| Crystal | Symmetry | System | Functional | Remark | Result |
|---|---|---|---|---|---|
| zirconium(IV) silicate (ZrSiO4) | I41/amd | substitutional Pb impurity at the Si site | DFT (r2SCAN) | the spin is unsure | number of singly occupied orbitals in the +3 charge state 1; number of singly occupied orbitals in the +2 charge state 0.0; number of singly occupied orbitals in the 0 charge state 0.0; number of singly occupied orbitals in the -1 charge state 1; number of singly occupied orbitals in the -2 charge state 0.0 |
| InAl3As4 | P-43m | substitutional Na impurity at the Al site, an ordered alloy | DFT (r2SCAN) | the spin is unsure | number of singly occupied orbitals in the 0 charge state 2; number of singly occupied orbitals in the -1 charge state 1; number of singly occupied orbitals in the -2 charge state 0.0; on-site magnetic moment of Na in the 0 charge state, integrated over the PAW sphere 0.01 μB |
| InAl3P4 | P-43m | interstitial Ni, an ordered alloy | DFT (r2SCAN) | a lower state may be missing | number of singly occupied orbitals in the +2 charge state 2; number of singly occupied orbitals in the +1 charge state 1; number of singly occupied orbitals in the 0 charge state 0.0; on-site magnetic moment of Ni in the +2 charge state, integrated over the PAW sphere 1.06 μB; on-site magnetic moment of Ni in the +1 charge state, integrated over the PAW sphere 0.65 μB |